First-principles data

[HSE06 (relaxed in HSE06)] two H sitting in one O vacancy of amorphous In-Ga oxide having In:Ga = 1:1, mean of the values at the individual sites (remark: a learned potential made the glass; not checked against measurements; the RPA puts such levels lower in energy): E_c − ε(+2/0) = -0.42 eV, depth of the ε(+2/0) transition level below the CBM, after any downhill hop at each charge = -0.39 eV
[PBEsol on HSE06 geometries] m-hafnium oxide, native O interstitial, charge +1, spin 1/2, about C1 symmetry, nucleus: Hf with 8 O at 2.04 to 2.77 Å, 2.77 Å from the atom with the most spin: net spin within the atom's Voronoi cell = 0.001 electrons
[transition-state theory on optB88-vdW//r2SCAN+rVV10] bare Ru(0001) surface, reaction RuO4 → RuO3* + O* at a full inhibitor layer of hexafluoroacetylacetone (enol) (bound by Hhfac → C5HO2F6* + ½ H2; 2.5 per nm²), less one molecule per cell,, 1.57 nm² supercell, gas pressure 10 Pa (remark: not checked against measurements; from a constrained structure, not a true saddle; the inhibitors move aside, over an unknown barrier; with estimated vibrations): Arrhenius E_a of the reaction from the adsorbed state at 250 °C = 0.49 eV, decadic logarithm of the rate coefficient in s⁻¹ for reaction out of the adsorbed state at 250 °C = 8.4, log10 of the backward rate constant (s⁻¹) at 250 °C = 4.6, log10 of the reactive sticking coefficient at 250 °C = 0.0
[RPBE//rev-vdW-DF2] CH3O-covered Al/Co-terminated CoAl(110), lateral cell area: 0.91 nm² (remark: not checked against measurements; the surface itself rearranges): ΔE_f per adsorbate at θ = 9.9 nm⁻² (ref. CH4(g), H2O(g), H2(g)) = 1.37 eV
[RPBE + defect scattering theory] Al2Sc (space group #227), native Al interstitial (remark: not checked against measurements; a host atom left its site as it relaxed): specific residual resistivity (dilute limit) = 25.1 μΩ cm per at.%
[r2SCAN-D4/SMD//B3LYP-D4] Si–O bond cleavage in the silicon oxynitride cluster model Si(NH2)3-OSiH3 by H3PO4 in aqueous solution, plus 3 explicit H2O, etchant conc. 1 M, proceeding associatively (remark: this method missed its lab check; probably overstates the barrier, as another protonated group would leave first): Gibbs free energy barrier at 25 °C (largest rise from the reactants or any preceding minimum, including off-path minima) = 112.5 kJ/mol, lg(k/s⁻¹) per bond from Eyring theory at 25 °C and c(etchant) = 1 mol/L = -6.9
[HSE06-D3(BJ)//r2SCAN+rVV10] Si(111) surface covered with adsorbed hydrogen, neutral Al atom on Si's site, lateral cell area of 1.15 nm² (remark: r2SCAN+rVV10 missed its lab check): segregation energy from the eighth atomic layer to the top atomic layer (negative if favourable) = 0.09 eV, segregation energy from the eighth atomic layer to the second atomic layer (negative if favourable) = 0.10 eV, segregation energy from the eighth atomic layer to the third atomic layer (negative if favourable) = -0.04 eV, segregation energy from the eighth atomic layer to the fourth atomic layer (negative if favourable) = 0.00 eV, segregation energy from the eighth atomic layer to the top atomic layer, with that site's H gone to the gas as ½ H2 (negative if favourable) = -0.17 eV
[binary-encounter-Bethe (BEB) theory on Hartree-Fock orbitals with an ωB97M-V threshold] gaseous CoHF, name: fluorohydridocobalt (remark: not checked against measurements; Hartree-Fock's electronic state may differ from DFT's): 100 eV total electron ionisation (EI) cross-section = 4.39 Å², 200 eV total electron ionisation (EI) cross-section = 3.99 Å², 500 eV total electron ionisation (EI) cross-section = 2.72 Å², 1000 eV total electron ionisation (EI) cross-section = 1.77 Å²